First-principles data

Ir Σ3 (112)[1-10] symmetric tilt grain boundary (fcc), uniaxially strained along the GB normal at 0 K with no lateral relaxation, 32-site bicrystal, minimum width 2.7 Å, GB spacing 13 Å, kinetic-energy cutoff 450 eV, strain from the length of the clean bicrystal
functional: r²SCAN
most-stretched Ir–Ir bond length at peak stress: 3.67 Å
largest empty-sphere radius at the maximum stress, measured to nuclear centres: 2.3 Å
largest lateral slip between neighbouring atoms at the highest stress: 0.4 Å